Calculated properties

Task: estimate the r2SCAN result for NbNiAs2 (niobium nickel arsenide) (Pnma, #62).
Answer: imaginary part of the interband dielectric function at 0.5 eV 50, imaginary part of the interband dielectric function at 0.75 eV 44, imaginary part of the interband dielectric function at 1 eV 39, imaginary part of the interband dielectric function at 1.25 eV 31, imaginary part of the interband dielectric function at 1.5 eV 23 and imaginary part of the interband dielectric function at 2 eV 18

Q: What does r2SCAN give for Li2RhIn intermetallic (F-43m, #216)?
A: The imaginary part of the interband dielectric function at 0.5 eV is 48, the imaginary part of the interband dielectric function at 0.75 eV is 37, the imaginary part of the interband dielectric function at 1 eV is 24, the imaginary part of the interband dielectric function at 1.25 eV is 16, the imaginary part of the interband dielectric function at 1.5 eV is 17 and the imaginary part of the interband dielectric function at 2 eV is 11.

Task: estimate the r2SCAN result for Fe2VSn (Fm-3m).
Answer: imaginary part of the interband dielectric function at 3 eV 15 and imaginary part of the interband dielectric function at 5 eV 8.7

Task: estimate the r2SCAN result for Mg4ZrAg intermetallic (P4/mmm, #123).
Answer: imaginary part of the interband dielectric function at 0.5 eV 62, imaginary part of the interband dielectric function at 0.75 eV 51, imaginary part of the interband dielectric function at 1 eV 46, imaginary part of the interband dielectric function at 1.25 eV 28, imaginary part of the interband dielectric function at 1.5 eV 23 and imaginary part of the interband dielectric function at 2 eV 26

Task: estimate the r2SCAN result for BaNiIrSi2 (I-4m2).
Answer: imaginary part of the interband dielectric function at 0.5 eV 57, imaginary part of the interband dielectric function at 0.75 eV 31, imaginary part of the interband dielectric function at 1 eV 22, imaginary part of the interband dielectric function at 1.25 eV 20, imaginary part of the interband dielectric function at 1.5 eV 22 and imaginary part of the interband dielectric function at 2 eV 12

Q: What does r2SCAN give for La2MgPd5 intermetallic (I4mm, #107)?
A: The imaginary part of the interband dielectric function at 3 eV is 12 and the imaginary part of the interband dielectric function at 5 eV is 9.6.

Task: estimate the r2SCAN result for Zr5Ga3O (zirconium gallium oxide) (P63/mcm, #193).
Answer: imaginary part of the interband dielectric function at 0.5 eV 51, imaginary part of the interband dielectric function at 0.75 eV 38, imaginary part of the interband dielectric function at 1 eV 29, imaginary part of the interband dielectric function at 1.25 eV 24, imaginary part of the interband dielectric function at 1.5 eV 21 and imaginary part of the interband dielectric function at 2 eV 19

Task: estimate the r2SCAN result for Ti2FeRu (Fm-3m).
Answer: imaginary part of the interband dielectric function at 3 eV 28 and imaginary part of the interband dielectric function at 5 eV 12